single Na atom adsorbed on a free-standing 1H-MoS2 monolayer containing one substitutional Re at one Mo site / r²SCAN+rVV10 (remark: this method missed its lab check) / adsorption energy at the most stable site, relative to the isolated atom (positive = bound): 1.68 eV / relative energy of the permeation transition state (reference: isolated atom): 5.58 eV / most favourable site energy per Na atom relative to bulk Na: -0.54 eV / energy change on moving one Na atom from the bulk to the transition state for crossing the sheet: 6.71 eV / most favourable site energy, adatom on the perfect sheet taken as zero: -0.18 eV / energy relative to an adatom on the pristine sheet at the transition state for passing through: 7.07 eV
interstitial S at the asymmetric 52.2° grain boundary (3 -4 0)/(2 -11 10) (Σ75) in bcc Mo, site ranked 1 of 93 from the most stable by a learned potential, 0.67 solute atoms per nm² / PBEsol (remark: not checked against measurements) / impurity segregation energy from the most stable site in the molybdenum bulk (negative if the impurity is bound): -2.77 eV
Cu2O(100) with 5.6 bridging OH per nm² (a model of copper's native oxide), carrying the product of O-H* + RuO4 → O-RuO3(OH)*, reaction RuO3(OH)* + H2 → RuHO2(OH)2*, simulation cell cross-section 1.43 nm² / rev-vdW-DF2//r²SCAN+rVV10 (remark: not checked against measurements; a spin crossing wasn't calculated; its electronic state is in doubt; the precursor's own reaction is doubtful) / activation energy E_a referenced to the adsorbed state: 1.37 eV / saddle-point energy relative to the isolated reactants: 1.29 eV
Si-C hydrolysis step in acidic wet etching of low-k OSG (modeled by the Si(OH)3-CH3 cluster) with aqueous H3O⁺, dissociative route in 1 M etchant with 3 extra explicit solvent waters / LC-ωPBE-D3(BJ)/SMD//B3LYP-D4 (remark: this method missed its lab check; no saddle was found, so a constrained structure stands in for it; probably too high, as the hydronium must stay beside the bond) / ΔG(separated reactants → transition state 2) for forming the Si–O bond at 25 °C: 153.4 kJ/mol